DFT-r2SCAN predicts that the Sr-Hf pair (Sr_La–Hf_La) in hexagonal La2O3 (P-3m1) (charge 0, on the O site with 4 La at 2.37 to 2.45 Å) has a Bader charge of La (one atom 5.1 Å from the defect's centre) of 2.09 e, a Bader charge of O (one atom 5.2 Å from the defect's centre) of -1.38 e and a Bader charge of La (one atom 5.5 Å from the defect's centre) of 2.09 e.
BEEF-vdW on rev-vdW-DF2 geometries gives an ordered monolayer of the amine C12H27N (R-NH2 → RNH2*, R = dodecyl) on pristine (110) face of RuAl (5.32 molecules per nm², 2 per cell) (remark: this kind of calculation missed its lab check; r2SCAN+rVV10's magnetism here may be an artefact; such changes were mostly too negative; its size may be too small, as electrons may leak into the layer) a change in work function on coating of -3.05 eV.
DFT-r2SCAN predicts that an O atom (bonded to 1 In, 1 Ga and 1 Zn; 3.86 Å from the defect) at interstitial H (charge -1; as H on metal; nearest metals Zn at 1.6 Å, Ga at 1.7 Å, Ga at 3.2 Å, Ga at 3.5 Å and Zn at 3.6 Å) in amorphous In-Ga-Zn-O (In:Ga:Zn = 2:3:1) (remark: not checked against measurements; a learned potential made the glass; usually not the lowest form at this charge; without the cell's charged background, about 0.2 eV higher per unit of positive charge; with the core hole its sign may differ) has an initial-state O 1s binding-energy shift (relative to its element's mean in the defect-free film) of -0.57 eV and an initial-state O 1s binding-energy shift (relative to the same atom without the defect) of 0.09 eV.
rev-vdW-DF2 predicts that subsurface P interstitial in Rh(111) (1.8 P atoms/nm², most stable site 2.15 to 4.3 Å deep) (remark: this method missed its lab check on pure metals) has an absorption energy (P taken from gaseous PH3 minus 3/2 H2, negative if exothermic) of 0.75 eV and an energy relative to P on the surface of 3.05 eV.
rev-vdW-DF2//r2SCAN+rVV10 predicts that the reaction Cd* + 2 F* + 2 HCl(g) → Cd vacancy + CdCl2(g) + 2 HF(g) at a top Cd atom (originally bonded to 7 F) on CdF2(111) (1.50 nm² cell) (remark: r2SCAN+rVV10 missed its lab check on which materials etch) has an overall reaction energy per atom removed of 2.23 eV.
LC-ωPBE gives an O vacancy near the interface of SiO2 on the polar faces of 4H-SiC (5.2 Å into the amorphous SiO2 from interface 1, the Si face, (0001), of 4H-SiC against SiO2, total charge 0, reaction: Si-Si + a free H atom → Si• + H-Si, or a bridge of H) (remark: one path at one site in one model; the climb out of an intermediate well exceeds this barrier; more than one step, with one saddle converged; not checked against measurements) a forward barrier of 0.08 eV.
PBEsol on HSE06 geometries predicts that the H-Zn pair (H_i–Zn_Ga) in monoclinic Ga2O3 (charge +1, spin 1/2, on the Ga site with 4 O at a mean 1.84 Å, about C1 symmetry, nucleus: O with 3 Ga at 1.86 to 2.01 Å, 2.43 Å from the atom with the most spin) has an isotropic ¹⁷O hyperfine coupling a of -31.5 MHz, an axial ¹⁷O hyperfine coupling b (A∥ = a + 2b) of -37.5 MHz, a quadrupole coupling eQVzz/h of ¹⁷O of 1.50 MHz and a net spin on the atom (in its Voronoi cell) of 0.236 electrons.
r2SCAN+rVV10 gives the O3 adsorption complex on clean Ru(10-10) (coverage 1.09 per nm², intact) (remark: at best metastable, as a reacted form is lower in r2SCAN+rVV10) a net Bader charge on the adsorbate of -0.84 e and a work function change on adsorption of 0.48 eV.
r2SCAN ΔSCF on r2SCAN+rVV10 geometries gives a surface O atom (bonded to O and 3 Al; 3.6 Å below the adsorbate-free surface's top heavy atom) beside reacted F2 (split into 2 × F (on Al)) on amorphous Al2O3 with 7.2 F per nm² (coverage 0.90 per nm²) (remark: its lab check passed, but had no case like this; one small patch, and a learned potential made the glass; the surface is metastable, as it has a lower form; other products may be lower; less sure, as electrons probably drifted into a level that the hole pulls down) a core-level O 1s binding energy (from the vacuum level of the adsorbate-free surface, calibrated to one measured line) of 539.28 eV, a core-level O 1s binding-energy shift (relative to the substrate's own line) of 1.56 eV and a final-state (screening) part of the O 1s shift (relative to the substrate's own line) of -0.63 eV.
DFT-r2SCAN gives P42/nmc tetragonal HfO2, Be on 3.12% of cation sites, compensating O vacancies on 1.56% of O sites (clamped to the polar phase's (001) plane at 0% biaxial strain, in its own lowest orientation, one quasi-random Hf31BeO63 cell) (remark: the same calculation in r2SCAN+rVV10 missed its lab check; the tetragonal cell is distorted, and is tetragonal only on average) an energy relative to the polar Pca21 film of 35.7 meV per formula unit.
rev-vdW-DF2 gives an ordered monolayer of the carboxylic acid C8H8O2 (R-COOH → RCOO* + ½ H2, R = benzyl) on (111) face of bare aluminum (4.15 molecules per nm², 2 per cell) (remark: this kind of calculation missed its lab check) a monolayer thickness (from the uncoated surface's top atom to the molecules', not counting H) of 6.9 Å.
DFT-HSE06 predicts that a Ti interstitial in zinc-blende ZnS (with the pure elements as reservoirs) (remark: a lower state may be missing; a hybrid suits this metal reservoir poorly; not checked against measurements) has a formation energy with Fermi level in mid gap of 1.28 eV, a most stable charge with Fermi level in mid gap of 2 e, a formation energy with Fermi level at valence band top (charge +4) of -2.65 eV, a formation energy with Fermi level at valence band top (charge +3) of -2.59 eV, a formation energy with Fermi level at valence band top (charge +2) of -2.10 eV and a formation energy with Fermi level at valence band top (charge +1) of -0.13 eV.
HSE06 on r2SCAN geometries gives an O atom (bonded to 1 In, 1 Ga and 1 Zn; 2.78 Å from the defect) at an O vacancy holding one H (charge -1; as H on metal; the missing O was bonded to 1 In, 1 Ga and 2 Zn; nearest metals Ga at 1.5 Å, Zn at 1.9 Å, In at 2.0 Å, Zn at 2.7 Å and Zn at 2.8 Å) in amorphous In-Ga-Zn oxide (In:Ga:Zn = 5:1:6) (remark: such values missed their lab check; a learned potential made the glass; it may ionize in a larger cell; metals trap two of the electrons, and in HSE06 such forms are almost never as stable as charge +1) a quadrupole coupling C_Q of ¹⁷O of 4.08 MHz.
HSE06 ΔSCF gives an added N atom (bonded to 1 H at 1.02 Å and 2 Si at 1.71 to 1.73 Å; 0.8 Å into the Si from the interface) at a regular Si-Si bond with added NH (charge 0; 0.8 Å into the Si from the interface) in a stack of nitrided SiO2 on (001) silicon (remark: atoms' shifts narrowly missed their lab check; one small model of the interface) a core-level N 1s binding energy (from the valence band maximum of Si, calibrated to one measured line) of 397.01 eV.
r2SCAN on HSE06 geometries gives the O-Zr pair (O_i–Zr_Hf) in monoclinic HfO2 (charge -1, spin 1/2, about C1 symmetry, nucleus: Hf with 8 O at 2.06 to 2.31 Å, 2.1 Å from the atom with the most spin) (remark: this charge is never the stable one; the isotropic part lacks core polarization) an isotropic ¹⁷⁷Hf hyperfine coupling a of -25.2 MHz and an axial ¹⁷⁷Hf hyperfine coupling b (A∥ = a + 2b) of -0.59 MHz.
r2SCAN-D4/SMD//B3LYP-D4 gives the H3O⁺-promoted hydrolysis of the Si–N bond of the Si3N4 model cluster SiF3-NHSi(OH)3 in water (3 further explicit waters, etchant at 1 mol/L, associative path) (remark: this method missed its lab check; the change with temperature is unreliable; ωB97M-V's Si-N barriers are far below those from measured etch rates) a log10 of the Eyring rate per bond in s⁻¹ (80 °C, 1 mol/L of etchant) of 3.6 and a log10 of the Eyring rate per bond in s⁻¹ (160 °C, 1 mol/L of etchant) of 3.3.
harmonic transition-state theory on r2SCAN+rVV10//rev-vdW-DF2 gives the bond-breaking step that turns adsorbed HfHNF into adsorbed HfHN plus fluorine adatom on Hf/N-terminated HfN(100) (remark: the same calculation in rev-vdW-DF2 missed its lab check on barriers) a log10 of the forward rate constant in s⁻¹ (200 °C) of 0.4, a log10 of the forward rate constant in s⁻¹ (300 °C) of 2.6, a log10 of the forward rate constant in s⁻¹ (400 °C) of 4.1 and a log10 of the backward rate constant in s⁻¹ (300 °C, per site at unit coverages) of 5.7.
DFT-r2SCAN predicts that a Zn atom (bonded to 4 O; 3.42 Å from the defect) (the lower in coupling of 2 such) at an O vacancy with one H 2.5 Å away (charge -1; as H on metal; the missing O was bonded to 1 Ga and 2 Zn; the metals nearest to the vacant site are Zn at 1.3 Å, Ga at 1.7 Å, Ga at 2.8 Å, Zn at 2.9 Å and Zn at 3.4 Å) in amorphous In-Ga-Zn-O (In:Ga:Zn = 1:3:6) (remark: such values missed their lab check; a learned potential made the glass; metals trap two of the electrons, and in HSE06 such forms are almost never as stable as charge +1) has a quadrupole coupling C_Q of ⁶⁷Zn of 18.7 MHz and a field-gradient asymmetry η of 0.72.
HSE06 on r2SCAN geometries gives an O atom (bonded to 1 In and 2 Ga; 3.35 Å from the defect) at an O vacancy (charge +2; the missing O was bonded to 3 Ga; nearest metals Ga at 2.0 Å, Ga at 2.2 Å, Ga at 2.3 Å, Ga at 3.2 Å and In at 3.5 Å) in non-crystalline In-Ga oxide of metal composition In:Ga = 1:1 (remark: such values missed their lab check; a learned potential made the glass) a quadrupole coupling C_Q of ¹⁷O of 5.69 MHz.
r2SCAN molecular dynamics gives the recoil ejection of Ge from the surface of H-passivated 2×1 Ge(100) surface with each dimer atom capped by a single H (kick along the outward normal to the Ge atom, which has 4 Ge-Ge bonds to the surface and lies 2.72 Å below the highest atom, 1.28 nm² cell at 0 K, one trajectory after a recoil of 10.96 eV) a greatest force pulling the Ge back of 4.75 eV/Å, a rise of the Ge at the greatest force of 0.70 Å, an angle of its flight from the normal (as the Ge comes clear) of 23 degrees, a kinetic energy of its lateral motion (as the Ge comes clear) of 0.06 eV, a kinetic energy of the slab (as the Ge comes clear) of 0.88 eV and a largest displacement in the slab (as the Ge comes clear) of 1.86 Å.
PW6B95-D3(BJ)//ωB97X-D3(BJ) predicts that the vapor-phase conversion of Ir(CH2CHCH2)(CO)2 into IrH(CH2CHCH2)(CH3)(CO)2 via CH4 oxidative addition (remark: the same calculation in ωB97M-V missed its lab check on activation energies) has an activation enthalpy at 298 K (from separated reactants, singlet path) of 143.1 kJ/mol.
collision-limit rate theory on PBE0-D3(BJ)//ωB97X-D3(BJ) predicts that the exchange reaction ScCl3(g) + Ga(CH3)3(g) → Sc(CH3)Cl2(g) + Ga(CH3)2Cl(g) (remark: not checked against measurements; no saddle was found, and the real rate may be far lower) has a log10 of an upper bound on the rate constant in cm³ molecule⁻¹ s⁻¹ (100 °C, high-pressure limit) of -17.4, a log10 of an upper bound on the rate constant in cm³ molecule⁻¹ s⁻¹ (200 °C, high-pressure limit) of -15.4, a log10 of an upper bound on the rate constant in cm³ molecule⁻¹ s⁻¹ (300 °C, high-pressure limit) of -14.1 and a log10 of an upper bound on the rate constant in cm³ molecule⁻¹ s⁻¹ (400 °C, high-pressure limit) of -13.2.
ωB97M-V//ωB97X-D3(BJ) predicts that the gas-phase reaction Hf(CH3O)(MeCp)2(CH3) + cyclo[OSiH2OSiH2OSiH2] → Hf(OSiH2OSiH2OSiH2(cyclo[C(CH3)CHCHCHCH]))(CH3O)(MeCp)(CH3) (second reactant: a molecular model of a siloxane ring of three Si; surface modeled: silica) (remark: not checked against measurements; a far lower saddle may exist) has an activation enthalpy at 298 K (from separated reactants, singlet path) of 156.3 kJ/mol.
DFT-PBEsol gives the 180° polarization domain wall on the (010) plane of orthorhombic Hf0.5Zr0.5O2 (space group No. 29, Pca2_1) (with the tetragonal pattern kept and the polar layers shifted by half a cell, cations ordered in planes that alternate along a) (remark: not checked against measurements) a wall energy of 319.7 mJ/m², a barrier for the whole wall to move one step (with oxygen staying in its cation tetrahedron) of 90.2 mJ/m² and a change in polarization across the wall (with oxygen staying in its cation tetrahedron) of 109.0 μC/cm².